P21/c BaO2H2(001) on R-3m Sb2Te3(0001) by r2SCAN+rVV10 with HSE06 band edges => valence offset (film less substrate) -1.58 eV, conduction offset (film less substrate) 4.69 eV
BP (110) (F-43m)/ZnTe (110) (F-43m) junction by r2SCAN+rVV10 with HSE06 band edges => valence offset (film less substrate) 0.519 eV, conduction offset (film less substrate) 0.435 eV
SrZnO2 (001) (Pnma)/CuGaO2 (11-20) (R-3m) junction by r2SCAN+rVV10 with HSE06 band edges => valence offset (film less substrate) -1.38 eV, conduction offset (film less substrate) 0.0300 eV
Ca2V2O7 (001) (P-1)/GeO2 (101) (P42/mnm) junction by r2SCAN+rVV10 with HSE06 band edges => valence offset (film less substrate) -0.179 eV, conduction offset (film less substrate) 0.581 eV
GaO2H (100) (Pnma)/MoTe2 (0001) (P63/mmc) junction by r2SCAN+rVV10 with HSE06 band edges => valence offset (film less substrate) -3.53 eV, conduction offset (film less substrate) 0.782 eV
ZrO2 (111) (Fm-3m)/La2O2Se (0001) (P-3m1) junction by r2SCAN+rVV10 with HSE06 band edges => valence offset (film less substrate) -2.02 eV, conduction offset (film less substrate) -0.288 eV
Pnma TaVO5(100) on Fm-3m CaF2(111) by r2SCAN+rVV10 with HSE06 band edges => valence offset (film less substrate) 1.12 eV, conduction offset (film less substrate) -4.88 eV
P42/mnm CoF2(101) on I-42d CaGeN2(101) by r2SCAN+rVV10 with HSE06 band edges => valence offset (film less substrate) -2.14 eV, conduction offset (film less substrate) -1.18 eV
La4O4Se3 (100) (Amm2)/Bi2O2Te (101) (I4/mmm) junction by r2SCAN+rVV10 with HSE06 band edges => valence offset (film less substrate) -0.629 eV, conduction offset (film less substrate) 1.40 eV
Sr3P2O8 (0001) (R-3m)/GaN (10-10) (P63mc) junction by r2SCAN+rVV10 with HSE06 band edges => valence offset (film less substrate) -1.67 eV, conduction offset (film less substrate) 2.66 eV
Te (10-10) (P3121)/Ge (100) (Fd-3m) junction by r2SCAN+rVV10 with HSE06 band edges => valence offset (film less substrate) -0.164 eV, conduction offset (film less substrate) -0.423 eV
TlInTe2 (110) (I4/mcm)/InSe (0001) (P-6m2) junction by r2SCAN+rVV10 with HSE06 band edges => valence offset (film less substrate) 1.12 eV, conduction offset (film less substrate) 0.930 eV
I4/mmm CaO2(001) on Pc Ag2ZnSiS4(010) by r2SCAN+rVV10 with HSE06 band edges => valence offset (film less substrate) 0.0822 eV, conduction offset (film less substrate) 2.21 eV
Fm-3m Li3Sb(110) on F-43m CdTe(110) by r2SCAN+rVV10 with HSE06 band edges => valence offset (film less substrate) 1.06 eV, conduction offset (film less substrate) 0.796 eV
P21/c Ca3WO6(010) on Pnnm RuSb2(110) by r2SCAN+rVV10 with HSE06 band edges => valence offset (film less substrate) -2.98 eV, conduction offset (film less substrate) 1.12 eV
P63/mmc LiNbO2(0001) on P63/mmc BN(0001) by r2SCAN+rVV10 with HSE06 band edges => valence offset (film less substrate) 5.13 eV, conduction offset (film less substrate) 1.97 eV
Au2O3 (010) (Fdd2)/SrBi2O4 (100) (C2/m) junction by r2SCAN+rVV10 with HSE06 band edges => valence offset (film less substrate) 0.660 eV, conduction offset (film less substrate) -0.373 eV
Fm-3m SrSe(100) on F-43m GaAs(110) by r2SCAN+rVV10 with HSE06 band edges => valence offset (film less substrate) -0.549 eV, conduction offset (film less substrate) 1.09 eV
C (100) (Fd-3m)/AgAlO2 (11-20) (P63/mmc) junction by r2SCAN+rVV10 with HSE06 band edges => valence offset (film less substrate) 0.908 eV, conduction offset (film less substrate) 3.34 eV
PbBi2S4 (001) (Pnma)/NdOCl (001) (P4/nmm) junction by r2SCAN+rVV10 with HSE06 band edges (remark: 4f levels left out) => valence offset (film less substrate) 1.56 eV, conduction offset (film less substrate) -3.10 eV
NiBr2 (0001) (R-3m)/BaGeF6 (11-20) (R-3m) junction by r2SCAN+rVV10 with HSE06 band edges => valence offset (film less substrate) 3.55 eV, conduction offset (film less substrate) -1.72 eV
RbI (100) (Fm-3m)/SnO2 (110) (P42/mnm) junction by r2SCAN+rVV10 with HSE06 band edges => valence offset (film less substrate) 1.37 eV, conduction offset (film less substrate) 3.13 eV
HfS2 (0001) (P-3m1)/Si2N2O (110) (Cmc21) junction by r2SCAN+rVV10 with HSE06 band edges => valence offset (film less substrate) 0.0932 eV, conduction offset (film less substrate) -4.71 eV
YOF (0001) (R-3m)/NaYS2 (0001) (R-3m) junction by r2SCAN+rVV10 with HSE06 band edges => valence offset (film less substrate) -1.92 eV, conduction offset (film less substrate) 1.56 eV
GaAs (100) (F-43m)/Ba2HfS4 (001) (I4/mmm) junction by r2SCAN+rVV10 with HSE06 band edges => valence offset (film less substrate) 2.06 eV, conduction offset (film less substrate) 1.74 eV
Pnma NdRhO3(100) on P42/mnm MgF2(100) by r2SCAN+rVV10 with HSE06 band edges (remark: 4f levels left out) => valence offset (film less substrate) 3.93 eV, conduction offset (film less substrate) -3.44 eV
HfO2 (010) (Pbca)/HfZrO4 (001) (P-1) [baddeleyite (001)] junction, lattice match 2 by r2SCAN+rVV10 with HSE06 band edges => valence offset (film less substrate) -0.205 eV, conduction offset (film less substrate) 0.437 eV
CsBr (110) (Pm-3m)/Mg3Sb2 (10-11) (P-3m1) junction by r2SCAN+rVV10 with HSE06 band edges => valence offset (film less substrate) -3.15 eV, conduction offset (film less substrate) 1.90 eV
MoS2 (0001) (R3m)/MgF2 (101) (P42/mnm) junction by r2SCAN+rVV10 with HSE06 band edges => valence offset (film less substrate) 4.91 eV, conduction offset (film less substrate) -3.31 eV
Fdd2 Ba3P4(110) on F-43m GaSb(110), fit 2 by r2SCAN+rVV10 with HSE06 band edges => valence offset (film less substrate) -0.799 eV, conduction offset (film less substrate) -0.343 eV
LiO (11-20) (P63/mmc)/RbIO3 (11-20) (R3m) junction, lattice match 2 by r2SCAN+rVV10 with HSE06 band edges => valence offset (film less substrate) 0.445 eV, conduction offset (film less substrate) 1.22 eV
AlSb (111)A (F-43m)/WSe2 (0001) (P63/mmc) junction, lattice match 2 by r2SCAN+rVV10 with HSE06 band edges => valence offset (film less substrate) 0.717 eV, conduction offset (film less substrate) 0.855 eV